Calculated properties

crystal & symmetry & functional & near-Fermi-level density of states (DOS, window half-width ≈ 0.4 eV) [states/eV per atom] & spin polarization near the Fermi level [%] & maximum spin magnetic moment on a single atom [μB] \\
\hline
tetragonal Mn6HgS7 & I-4m2 & DFT (PBEsol) & 0.449 & -30.50 & 4.224 \\